Computed values

PBEsol on r2SCAN geometries predicts that an extra Co atom in hydrogenated amorphous silicon carbonitride (SiCN:H) with 21% H (charge +2, Fermi level at mid-gap, mean over cells' lowest sites) (remark: not checked against measurements; the glass is a bond-switching model; the guest binds to a flaw of the glass in some cells; the glass settled further in some cells; this method may prefer other sites) has a solution energy (against bulk Co) of 2.68 eV and a solution energy (against a free Co atom) of -3.14 eV.
r2SCAN + harmonic transition-state theory gives diffusion of interstitial Cl in Mo2C (dimolybdenum carbide) (Pbcn, no. 60) (along [010], the slowest diffusion direction) (remark: not checked against measurements; the lowest interstitial has a host atom off its site, which may take a high barrier to reach; in the undisturbed crystal it would dissolve less, bind to vacancies more strongly and perhaps move faster; the small cell strains the saddle, raising its energy; one saddle of the network is mostly a move of host atoms, with an assumed prefactor; most of the impurity would be trapped at vacancies, so a measured diffusivity would be lower; reaching this path from the most stable site may cost more) a log10 of the diffusivity in m²/s (100 °C) of -38.1, a log10 of the diffusivity in m²/s (400 °C) of -24.1, a log10 of the diffusivity in m²/s (800 °C) of -17.6, an activation energy of diffusion (Arrhenius slope at 400 °C) of 2.33 eV and a log10 of the diffusion prefactor D0 in m²/s (400 °C) of -6.6.
HSE predicts that Li on Mg's site next to Ti on Mg's site in MgO (Fm-3m) (charge 0, spin 1/2, about Cs symmetry) has a net spin on all the Li atoms of 0.00 electrons, a net spin on all the Mg atoms of 0.01 electrons, a net spin on all the O atoms of 0.10 electrons and a net spin on all the Ti atoms of 0.89 electrons.
r2SCAN+rVV10 predicts that SiMe3(NMe2) adsorbed on AlN(0001), with OH on three in four of the top Al atoms and H2O on the rest (coverage 1.00 per nm², intact) (remark: the slab has an unscreened polarization field; the surface is metastable, as it has a lower form) has a shortest hydrogen bond (O-H···N, from the surface's H to the acceptor) of 2.02 Å, a largest change in Si-N bond length on adsorption of 0.031 Å and a largest change in C-N bond length on adsorption of 0.015 Å.
HSE predicts that the complex formed by Cl at the O position and La at the Zr position in baddeleyite (zirconium oxide) (charge -1, spin 1/2, on the O site with 3 Zr at a mean 2.09 Å, about C1 symmetry, nucleus: La with 6 O at 2.24 to 2.47 Å and 1 Cl at 2.78 Å, part of the defect, 3.66 Å from the atom with the most spin) (remark: hardly checked against measurements for such a metal; the isotropic part lacks core polarization) has a principal ¹³⁹La hyperfine value (smallest in size) of -1.29 MHz, a principal ¹³⁹La hyperfine value (middle in size) of -3.08 MHz and a principal ¹³⁹La hyperfine value (largest in size) of -3.39 MHz.
r2SCAN+rVV10 predicts that one S atom on free-standing graphene with a 21.8° tilt boundary of pentagons and heptagons (remark: bonds of the sheet break open; a lower site may be missing; the atom probably desorbs more easily than it passes) has a zero-point correction to the barrier to pass through the sheet from where it lands of 0.02 eV.
optB88-vdW//rev-vdW-DF2 predicts that C2H5 adsorbed on Mo(110) precovered with 4.5 N(CH3)2 per nm² (1.12 nm² cell) (remark: the same calculation in rev-vdW-DF2 missed its lab check on clean surfaces; the layer rearranges into a higher form than its reference, and a lower one may exist) has a formation energy (against CH4(g) and H2(g)) of 1.12 eV and a change in adsorption energy from the clean surface (positive if weaker) of 0.63 eV.
r2SCAN+rVV10 predicts that a single Ti adatom on one-layer WSe2 has a distance to the nearest Se atom (at the easiest hop's saddle) of 2.69 Å, a height above the clean surface's outermost atom (at the easiest hop's saddle) of 2.12 Å, a Bader charge (at the easiest hop's saddle) of 0.58 e and a magnitude of its Hirshfeld spin moment (at the easiest hop's saddle) of 3.05 μB.
RPBE//r2SCAN+rVV10 gives the reaction O-H* + HfCl4 → O-HfCl3* + HCl (first ligand exchange) on hydroxylated m-HfO2(-111) (2.3 terminal OH, 2.3 bridging OH and 2.3 H2O nm⁻²) (lateral cell size 1.31 nm²) (remark: not checked against measurements) a reaction energy (from the separated reactants to the separated products, at the best site found) of -0.32 eV.
GGA-PBEsol predicts that randomly placed Ga atoms on Cu sites in Cu (Fm-3m) (2.9 per 100 lattice sites) has a density of 9.29 g/cm³ and a volume change from the perfect crystal with as many sites (uncertain by 0.5 points or more) of 1.1 %.
r2SCAN+rVV10 predicts that Ce in place of Zn at the 180° domain wall on (21-30) in wurtzite ZnO (an IDB* with a kink every 2½ cells, whose step moves those kinks, charge +2, one defect per 89 Å² of wall) (remark: not checked against measurements) has a barrier for the same area of wall without the defect of 0.491 eV.
r2SCAN+rVV10 predicts that the band of the bend of SiH bonded to Ge and two Si (2 modes per cell) beside the reacting site before the step PH3(g) → PH2* + H* (at two bonded surface atoms (bare Ge and bare Ge)) on otherwise H-terminated Si(110) (A_cell = 1.3 nm²) (remark: not checked against measurements) has an infrared intensity (per cell, field normal to the surface) of 1.8 km/mol.
r²SCAN predicts that cubic BN (F-43m) doped with Sn on 6.25% of the B sites (5.3×10²¹ cm⁻³) (regularly spaced neutral dopants, constrained to the pristine r2SCAN cell, no SO coupling) (remark: the same calculation in HSE06 missed its lab check; the Fermi level is uncertain) has a Fermi level above the valence band edge of 5.620 eV.
HSE gives an O vacancy near the interface of SiO2 on polar Al0.25Ga0.75N surfaces (a-SiO2/Al0.25Ga0.75N(000-1) N-face, interface 2, 4.1 Å into the a-SiO2, site bonded to 2 Si) (remark: one site in one model) a net spin moment (charge state +1) of 1 μB, a shortest distance across the vacancy, Si-Si (charge state +1) of 2.68 Å and a largest Hirshfeld spin of one atom, on Si (charge state +1) of 0.29 μB.
r²SCAN gives V_Si near the Si2N2O/Si(001) interface (site with 4 bonded Si neighbours, 3.5 Å into Si from interface 1) (remark: one site in one model; one charge is only metastable; a broken-symmetry spin state; the same calculation in HSE06 missed its lab check) a transition level above valence band of Si (+1/0) of -0.12 eV.
r²SCAN predicts that Cd at the Nb position in Nb4N3 (I4/mmm, no. 139) (lowest-energy inequivalent site) (remark: not checked against measurements) has a solution energy (against bulk Cd and bulk Nb) of 3.25 eV.
r²SCAN gives an O atom (bonded to 1 In and 2 Ga; 3.61 Å from the defect) at interstitial H (charge -1; as a hydroxyl; nearest metals Ga at 2.3 Å, Ga at 2.5 Å, In at 2.5 Å, In at 3.2 Å and In at 3.2 Å) in amorphous In-Ga mixed oxide with a molar In-to-Ga ratio of 1:1 (remark: not checked against measurements; a learned potential made the glass; metals trap two of the electrons, and in HSE06 such forms are almost never as stable as charge +1; includes a lasting rearrangement of the glass; without the cell's charged background, about 0.2 eV higher per unit of positive charge; with the core hole its sign may differ) an initial-state O 1s binding-energy shift (relative to its element's mean in the defect-free film) of -0.11 eV and an initial-state O 1s binding-energy shift (relative to the same atom without the defect) of -0.42 eV.
RPBE//rev-vdW-DF2 predicts that H2* → 2 H* on Si-terminated WSi2(112) (tetragonal phase) at 12.1 O nm⁻² precoverage (lateral cell area: 1.24 nm²) (remark: the surface itself rearranges; the barrier may be too high, as the path starts above the reactants' lowest state; the layer rearranges into a higher form than its reference, and a lower one may exist; may include a further rebuilding of the surface) has an activation barrier from the adsorbed reactant of 1.07 eV.
HSE predicts that an O atom (bonded to 2 Si at 1.62 to 1.69 Å with an angle of 141°; 3.4 Å from the defect's centre; 1.0 Å into the amorphous SiO2 from the Si0.5Ge0.5/SiO2 interface at the channel's upper face) at a Si dangling bond (backed by two Si and one Ge) (charge -1; 0.2 Å into the Si0.5Ge0.5 from the Si0.5Ge0.5/SiO2 interface at the channel's upper face) in a stack of HfO2/SiO2 on Si0.5Ge0.5(001) strained to Si (remark: one small model of the interface; the alloy is an ordered stand-in) has an intrinsic-atomic-orbital (IAO) charge of O (ground state) of -0.90 e.
optB88-vdW//rev-vdW-DF2 gives the reaction AlF3* → AlF2* + F* on Al-terminated Al3Ta(110) precovered with 8.6 C per nm² (1.4 nm² cell) (remark: the same calculation in rev-vdW-DF2 missed its lab check on clean surfaces' barriers; the layer has a lower arrangement that the search missed; the surface itself rearranges; counts from the reactant's rearranged layer; the top may be too high, as its layer is in a higher form than the reactant's; may include a further rebuilding of the surface; it binds differently on the clean surface) an energy of the transition state less that on the clean surface, both relative to the gas of -0.80 eV.
B3LYP-D4/C-PCM gives the fifth intermediate in the aqueous cleavage of the Si-N bond of Si(NHSiH3)(NH2)2-NH2 (a cluster model of silicon nitride) by H3PO4 (3 further explicit waters, etchant at 1 mol/L, associative path; at this point: adduct) a Si-N distance (bond to the leaving group) of 1.988 Å.
RPBE//r2SCAN+rVV10 predicts that the etch step (*Ge)(*GeH)GeBr2 + HBr(g) → (*Ge)GeBr3 + *GeH2 (HBr breaking the Ge-Ge chain bond; once the site has reacted with 1 HBr) on Ge(110), with one H on each top Ge atom (1.36 nm² cell) (remark: not checked against measurements) has an adsorption energy before reaction (negative if bound) of 0.06 eV.
HSE06-D3//r2SCAN+rVV10 gives AlMe2(OiPr) adsorbed on bare In0.5Ga0.5As(110) (molecular adsorbate, areal density 0.51 nm⁻²) (remark: the same calculation in r2SCAN+rVV10 missed its lab check; the alloy is an ordered stand-in; counts from the monomer, though the vapour can be largely dimers) an adsorption energy (negative if bound) of -2.02 eV.
r2SCAN with HSE06 band edges predicts that Fe at the Pb position in PbZrO3 (lead zirconium oxide) (Pbam, no. 55) (site 4g (4 × O at mean 2.50 Å), optimal growth conditions for the defect, Δμ(Fe) = -0.53 eV and Δμ(Pb) = 0 eV referenced to the elements) (remark: not checked against measurements) has a formation energy with Fermi level at valence band top (charge +3) of -1.65 eV, a formation energy with Fermi level at valence band top (charge +2) of -1.34 eV, a formation energy with Fermi level at valence band top (charge +1) of -0.40 eV, a formation energy with Fermi level at valence band top (charge 0) of 1.52 eV, a formation energy with Fermi level at valence band top (charge -1) of 4.60 eV and a formation energy with Fermi level at valence band top (charge -2) of 7.99 eV.
rev-vdW-DF2 predicts that the reaction Cu(CH3N(CH2)CH2CH(CH3)O)* → Cu* + CH3N(CH2)CH2CH(CH3)O* on Al/Cu-terminated θ-CuAl2(101) (remark: an earlier saddle may be higher) has a Cu-O distance in the transition state (breaking bond) of 3.07 Å, a magnitude of the transition state's imaginary frequency (rigid slab) of 64 cm-1, a net Bader charge on the adsorbate in the transition state of -2.79 e and a zero-point correction to the forward barrier of -0.03 eV.
r2SCAN molecular dynamics predicts that the recoil ejection of F from the surface of initially clean Al(100) surface with F at a coverage of 0.8 × 10¹⁴ cm⁻² (PKA: outermost F with 2 F–Al bonds to the surface, E_PKA = 5.873 eV, direction: outward normal, cell: 1.27 nm², temperature: 0 K, one trajectory) (remark: the fragment may still share charge with the slab where its flight was stopped) has a magnetic moment within the F's atomic spheres (at 7.15 fs) of 0.00 μB, a magnetic moment within the F's atomic spheres (at 15.15 fs) of 0.00 μB, a magnetic moment within the F's atomic spheres (at 22.84 fs) of 0.00 μB, a magnetic moment within the F's atomic spheres (at 33.65 fs) of 0.00 μB, a magnetic moment within the F's atomic spheres (at 46.44 fs) of 0.28 μB and a magnetic moment within the F's atomic spheres (at 58.4 fs) of 0.36 μB.
r2SCAN ΔSCF predicts that a Ga atom (neighbours O at 1.89, 1.93, 1.98, 1.99 and 2.00 Å; nearest metal Ga at 2.86 Å; 2.42 Å from the defect) at interstitial H (charge +1; as a hydroxyl; nearest metals Ga at 2.4 Å, In at 2.8 Å, Ga at 2.8 Å, Ga at 3.0 Å and In at 3.1 Å) in amorphous In-Ga-Zn oxide (In:Ga:Zn = 1:4:1) (remark: not checked against measurements; a learned potential made the glass; without the cell's charged background, about 0.2 eV higher per unit of positive charge) has a core-level Ga 2p binding-energy shift (relative to its element's mean in the defect-free film) of 0.20 eV.
HISS gives the complex formed by N at the O position and a Zn vacancy defect in InGaZnO4 (IGZO) (P2/m, no. 10) (cation-ordered structure, O site coordinated by 2 Ga + 2 Zn (mean distance 1.99 Å), total magnetic moment 2 μB for q = +1 and 1 μB for q = 0) (remark: one charge is never the lowest (negative U); such values missed their lab check) an emission width at 0 K (hole capture at charge 0) of 0.57 eV.
RPBE on r2SCAN+rVV10 geometries gives monoclinic P21/c ZrO2 (001) sandwiched between O-terminated IrO2(100) electrodes under short-circuit conditions (8 cation planes thick, clamped to the polar phase's lattice, twofold axis a along the polar phase's long axis, rutile IrO2 strained to fit the film, single domain) (remark: the same calculation in HSE06 missed its lab check; an electrode reconstructed) an electron barrier (mean of both interfaces) of 1.79 eV and a hole barrier (mean of both interfaces) of 1.96 eV.
r2SCAN on HSE06 geometries predicts that the complex formed by Cl at the C position and vanadium at the Si position in 4H-silicon carbide (4H polytype, charge +1, spin 3/2, on the quasi-cubic site of C and the quasi-cubic site of Si, about Cs symmetry, nucleus: V with 4 C at 1.98 to 2.43 Å and 1 Cl at 2.35 Å, part of the defect and with the most spin) has a net spin on the atom (in its Voronoi cell) of 1.740 electrons.
r2SCAN on HSE06 geometries gives Rh at the Zn position in wurtzite zinc(II) oxide (net charge +1, S = 1 spin state, roughly trigonal (C_3v)) a net spin on all the O atoms of 0.55 electrons, a net spin on all the Rh atoms of 1.40 electrons and a net spin on all the Zn atoms of 0.06 electrons.
ωB97M-V//r2SCAN+rVV10 predicts that the ligand transfer F* + In(CH3)3 → CH3* + InF(CH3)2, which hands CH3 to a top Al atom (originally bonded to 3 O and 3 F) on fluorinated α-Al2O3(0001) with 15.3×10¹⁴ F/cm² (A = 1.37 nm² per surface cell) (remark: r2SCAN+rVV10 missed its lab check on barriers) has an activation barrier (from the adsorbed state) of 1.35 eV, a transition-state energy (relative to the separated reactants) of 0.89 eV, a reverse barrier (from the adsorbed products) of 0.63 eV and an overall barrier (largest rise from any state to a later one, desorption included) of 2.12 eV.